First-principles data

gaseous ZnEtI, name: ethyliodozinc; G0W0@ωB97X-D3(BJ)//ωB97X-D3(BJ); negative of the energy of occupied level 1 relative to vacuum, counted from the highest, degenerate levels grouped 9.7 eV